{"compound": "HfIn2O5", "system": "(001)-oriented film, about 11 Å thick (on the ordered crystal's own axes)", "method": "TASK", "ionisation energy [eV]": 6.2}
{"compound": "tetragonal Li6S2Se", "space_group": "No. 139", "system": "(101) face, 15.8 Å film", "method": "HSE06", "ionisation energy [eV]": 5.7}
{"compound": "tetragonal AgRbI2", "space_group": "No. 119", "system": "(100) face, 9.0 Å film", "method": "PBEsol", "ionisation energy [eV]": 5.3}
{"compound": "YAgS2", "space_group": "P3m1", "system": "(11-20) surface, 4.0 Å film", "method": "vdW-DF3-opt1", "ionisation energy [eV]": 5.7}
{"compound": "monoclinic gadolinium niobate", "system": "(110) face, 14.4 Å film", "method": "r²SCAN", "ionisation energy [eV]": 5.4}
{"compound": "LuScS2Br2", "space_group": "Pmm2", "system": "sheet, 1 layer", "method": "rVV10", "remark": "doubtful", "ionisation energy [eV]": 6.8}
{"compound": "SbBO3", "system": "P substituting for Sb in a sheet, 1 in 6", "method": "HISS", "remark": "doubtful", "ionisation energy [eV]": 7.2}
{"compound": "Si7C", "space_group": "I-42m", "system": "(100) surface, 12.9 Å film", "method": "HISS", "ionisation energy [eV]": 5.1}
{"compound": "orthorhombic SnKH", "space_group": "No. 40", "system": "(100) face, 11.7 Å film", "method": "PBEsol", "ionisation energy [eV]": 2.8}
{"compound": "monoclinic PdAg2O2", "space_group": "No. 12", "system": "(110) face, 11.3 Å film", "method": "r²SCAN", "ionisation energy [eV]": 5.7}
{"compound": "orthorhombic HfBa2OS3", "space_group": "No. 71", "system": "(010) face, 7.5 Å film", "method": "HSE06", "ionisation energy [eV]": 4.4}
{"compound": "orthorhombic ZnHgSeTe", "space_group": "No. 31", "system": "(100) face, 4.3 Å film", "method": "LDA", "ionisation energy [eV]": 5.5}
{"compound": "orthorhombic ordered Mg0.5Zn0.5Se", "space_group": "No. 26", "system": "(010) face, 7.1 Å film", "method": "r²SCAN", "ionisation energy [eV]": 6.2}
{"compound": "tetragonal Pb4GeTe5", "space_group": "No. 79", "system": "(110) face, 21.3 Å film", "method": "N12", "ionisation energy [eV]": 4.2}
{"compound": "Ba3Y2O6", "space_group": "I4/mmm", "system": "(101) surface, 8.5 Å film", "method": "vdW-DF3-opt1", "ionisation energy [eV]": 4.3}
{"compound": "InLiI4O12", "system": "2D sheet", "method": "HSE06", "ionisation energy [eV]": 7.8}
{"compound": "monoclinic VNa3Br6", "space_group": "No. 5", "system": "(100) face, 10.1 Å film", "method": "HSE06", "remark": "doubtful: this k-mesh is coarse for a metal", "ionisation energy [eV]": 7.2}
{"compound": "AsP", "system": "Ge-for-As substitution (Ge_As) in a sheet, 12.5% Ge", "method": "HSEsol", "ionisation energy [eV]": 5.8}
{"compound": "hexagonal ordered AgBr0.5I0.5", "space_group": "No. 186", "system": "2D sheet, 2 layers", "method": "r2SCAN+D3(BJ)", "remark": "doubtful", "ionisation energy [eV]": 6.3}
{"compound": "orthorhombic CdZn2Te3", "space_group": "No. 36", "system": "(100) face, 13.1 Å film", "method": "SG4", "ionisation energy [eV]": 5.2}
{"compound": "orthorhombic BiLuO3", "space_group": "No. 62", "system": "(100) face, 6.1 Å film", "method": "PBEsol", "ionisation energy [eV]": 5.5}
{"compound": "monoclinic ZrCu2S3", "space_group": "No. 12", "system": "(001) face, 6.4 Å film", "method": "PBEsol", "ionisation energy [eV]": 4.5}
{"compound": "Zn3Sr2O5", "system": "(010)-oriented film, about 8 Å thick (on the ordered crystal's own axes), with Cd for the outermost Zn", "method": "r²SCAN", "ionisation energy [eV]": 4.4}
{"compound": "Tl2GeF6", "space_group": "P-3m1", "system": "(11-20) surface, 8.7 Å film", "method": "r²SCAN", "ionisation energy [eV]": 8.1}
{"compound": "ε-indium monoselenide", "system": "2D sheet, 3 layers", "method": "r2SCAN+D3(BJ)", "ionisation energy [eV]": 5.8}
{"compound": "hexagonal CaO (calcium oxide)", "space_group": "No. 194", "system": "(10-11) face, 8.3 Å film", "method": "r²SCAN", "ionisation energy [eV]": 5.4}
{"compound": "beta-CdUO4", "system": "(010) face, 7.1 Å film", "method": "HSEsol", "ionisation energy [eV]": 7.9}
{"compound": "tetragonal MgK2GeS4", "space_group": "No. 121", "system": "(100) face, 3.8 Å film", "method": "r²SCAN", "ionisation energy [eV]": 6.1}
{"compound": "rhombohedral TaS2H", "space_group": "No. 160", "system": "2D sheet, 4 layers", "method": "r2SCAN+D3(BJ)", "remark": "doubtful", "ionisation energy [eV]": 6.5}
{"compound": "SnZnTe2", "space_group": "P63mc", "system": "sheet, 2 layers", "method": "TM", "remark": "doubtful", "ionisation energy [eV]": 5.7}
{"compound": "monoclinic SnTeS4", "space_group": "No. 10", "system": "2D sheet, 2 layers", "method": "HSE12s", "ionisation energy [eV]": 6.3}
{"compound": "monoclinic ZnNaKO2", "space_group": "No. 15", "system": "(010) face, 9.6 Å film", "method": "HSE06", "ionisation energy [eV]": 3.3}